{"formula": "GeSb2Se4", "case": "sheet, -2% biaxial strain in its plane", "xc": "rev-vdW-DF2", "mean distance to the closest neighbouring atom [angstrom]": 2.766, "thickness d from the bottommost to the topmost atom [angstrom]": 10.75, "shortest center-to-vertex distance in the Se coordination polyhedron [angstrom]": 2.614, "distance from selenium to the furthest atom in its first coordination sphere [angstrom]": 2.987}